First-principles data

With r2SCAN meta-GGA, we obtain for S substituting for Cl (site 2 of 4) in KFeCl4 in P21/c (1 in 16) a substitution energy of 2.5 eV. Calculations on a Cl-on-Te substitution in a sheet of HfSTe (on 1 of 12 sublattice sites) with DFT (PBEsol) (remark: doubtful) yield a substitution energy of -1.3 eV. Calculations on an Al-on-Cd substitution in CdO2Zn in P-4m2, #115 (on 1 of 8 sublattice sites) with DFT (PBEsol) yield a substitution energy of -4.6 eV. Calculations on Mg substituting for As in K2As2SnS6 in P-3 (1 in 6) with optB88-vdW yield a substitution energy of -0.6 eV. Calculations on a Pt-on-Co substitution in CoMnNb2Sb2 in R3m, #160 (on 1 of 4 sublattice sites) with DFT (PBE) yield a substitution energy of 0.2 eV. Calculations on an Au-on-Pt substitution (next to 4 Bi, 3 Lu and 1 Sc) in Bi2LuPt2Sc in R3m, #160 (on 1 of 8 sublattice sites) with DFT (PBE) yield a substitution energy of 1.3 eV. With PET-OMat-S (machine-learned potential), we obtain for Sn substituting for Pb in MoPb2 in P3112 (1 in 18) a substitution energy of -0.7 eV. With r2SCAN meta-GGA, we obtain for a B-on-Si substitution in GeSi in P3m1, #156 (on 1 of 18 sublattice sites) (remark: doubtful) a substitution energy of 0.8 eV.